Calculated properties

monoclinic Ge<sub>2</sub>Lu<sub>2</sub>O<sub>7</sub> (space group C2/m) / SevenNet-0 (machine-learned potential) / formation energy from the elements: -2.69 eV atom⁻¹
monoclinic HfS<sub>9</sub>SeSn<sub>4</sub> (space group Cm), atomically thin sheet, 1L nanosheet / r2SCAN+D3(BJ)-ATM / VBM depth below vacuum: 6.51 eV
trigonal N<sub>4</sub>Nb<sub>7</sub>Ta (space group P3m1) / hybrid DFT (HSE06) / DOS within ~0.4 eV of E<sub>F</sub>: 0.323 states/eV per atom
HfWMo2Si8 (space group Cmmm), neutral H interstitial, 24-atom cell / DFT (PBEsol) / DOS within ~0.4 eV of E<sub>F</sub>: 0.215 states/eV per atom